compound	symmetry	system	functional	remark	result	expt.
rhombohedral CaMo6S8	R-3, No. 148	-	r2SCAN	-	cell length a 9.246 angstrom; lattice parameter c 11.37 angstrom	a = 9.19, c = 11.29 Å (rhombohedral, hexagonal axes)
tetragonal YScSn	P4/nmm, No. 129	-	SevenNet-0 (machine-learned potential)	-	lowest zone-center optical phonon frequency (negative if imaginary) 57.94 1/cm	-
tetragonal CaSO4 (calcium sulfate)	I41/a, No. 88	Ag replacing Ca (AgCa), 1 in every 8 substituted	r2SCAN	-	total spin magnetic moment of the cell 1 Bohr magnetons; largest atomic spin magnetic moment 0.361 Bohr magnetons	-
monoclinic CuInGa3	P21/m, No. 11	-	BEEF-vdW	-	computed band gap 0.00 eV	-
monoclinic NbOCl2Br	C2, No. 5	neutral O vacancy (VO), supercell of 30 atoms	r²SCAN+D3(BJ)	-	total spin magnetic moment of the cell 2 Bohr magnetons; largest atomic spin magnetic moment 0.737 Bohr magnetons	-
tetragonal LaPtGa3	I4mm, No. 107	(100) facet, 4.3 Å thick	PBEsol	-	mean density of states in a window of roughly ±0.2 eV centred on EF 0.947 states/eV per atom	-
monoclinic Ba4CuAu2Zn	Cm, No. 8	-	PBEsol	-	density 6.839 g/cm³; average nearest-neighbor distance 2.997 angstrom; cell length a 9.107 angstrom; unit cell dimension b 9.384 angstrom; lattice parameter c 13.01 angstrom; conventional unit cell angle β 110.5 deg	-
monoclinic SrRh2As2	P21/c, No. 14	La replacing Sr (LaSr), 1 in every 8 substituted	HSE06	doubtful: it includes the strain energy of another functional's geometry	energy of substitution -0.51 eV	-
orthorhombic Ti4Mo5	Fmmm, No. 69	-	WC	-	mean density of states in a window of roughly ±0.4 eV centred on EF 1.224 states/eV per atom	-
Ag10Cu3Au	Pm	-	EAM (force field)	-	isotropic aggregate VS 1.742 km s⁻¹; elastic Debye temperature θD 231.4 K	-
tetragonal GdNi2O4	I41/a, No. 88	neutral native O interstitial (O_{i}), supercell of 28 atoms	PBEsol	-	mean density of states in a window of roughly ±0.4 eV centred on EF 0.612 states/eV per atom; spin polarization P close to the Fermi level -38.92 %; total spin magnetic moment of the cell 32 Bohr magnetons; largest atomic spin magnetic moment 6.855 Bohr magnetons	-
K2GeSe3	P-1	Rb substituting for K (site 1 of 2), 1 in 12	DSH	-	computed max. energy gap near EF 3.822 eV; computed E_LUMO − E_HOMO 3.822 eV	-
Sr2ZnPBi	Cmc21	Te substituting for P, 25% Te	WC	-	computed E_LUMO − E_HOMO 0.000 eV	-
tetragonal ZrNbSn	I4/mmm, No. 139	Si replacing Sn (SiSn), 1 in every 10 substituted	r2SCAN	-	cell length a 4.026 angstrom; lattice parameter c 15.50 angstrom; average nearest-neighbor distance at the 9-coordinate dopant site 2.795 angstrom; change in average atomic volume -1.500 %	-
tetragonal WCo2Al	P4/mmm, No. 123	(110) facet, 9.6 Å thick	HSE06	-	mean density of states in a window of roughly ±0.2 eV centred on EF 0.421 states/eV per atom	-
cubic Ba2IrMnO6	Fm-3m, No. 225	neutral Ir vacancy (VIr), 40-atom cell, μi = μi(pure element)	HSE06	doubtful: it includes the strain energy of another functional's geometry	formation enthalpy 3.79 eV	-
monoclinic BaSrSiO4	P21/m, No. 11	neutral O vacancy (VO) (site 2 of 3), 56-atom cell, μi = μi(pure element)	r2SCAN	-	formation enthalpy 6.23 eV	-
tetragonal ordered Mg0.4Zn0.6S0.8Se0.2	I-4m2, No. 119	(100) facet, 7.8 Å thick	optPBE-vdW	-	computed band gap 2.36 eV	-
monoclinic In3Al2NP4	Cm, No. 8	neutral native Al interstitial (Al_{i}), 30-atom cell, μi = μi(pure element)	LDA	doubtful: it includes the strain energy of another functional's geometry	formation enthalpy 0.32 eV	-
Mg2Au3Bi	P4/mmm	(101) surface, 9.5 Å film	r²SCAN+SOC	-	workfunction 3.92 eV	-
monoclinic tungsten trioxide	P21/c, No. 14	In replacing W (InW) (site 2 of 2), 1 in every 8 substituted	PBEsol	-	cell length a 7.786 angstrom; unit cell dimension b 7.690 angstrom; lattice parameter c 10.96 angstrom; change in average atomic volume 5.145 %	-
tetragonal Zr4NiGa	P4/mcc, No. 124	-	r2SCAN	-	atomic volume 19.4 Å³/atom	-
Ba2ZrTiO6	Fm-3m	neutral Zr-on-Ba antisite, 30-atom cell	r²SCAN+D3(BJ)-ATM	doubtful: the moment doesn't fit the electron count, so bands are partly filled on this k-mesh	total spin magnetic moment of the cell 1.875 Bohr magnetons; largest atomic spin magnetic moment 0.608 Bohr magnetons	-
trigonal YScAu2Ge2	P3m1, No. 156	Ag replacing Au (AgAu) (7-fold site), 1 in every 8 substituted	r2SCAN	-	cell length a 4.377 angstrom; lattice parameter c 7.154 angstrom; average nearest-neighbor distance at the 7-coordinate dopant site 2.755 angstrom; change in average atomic volume 0.101 %	-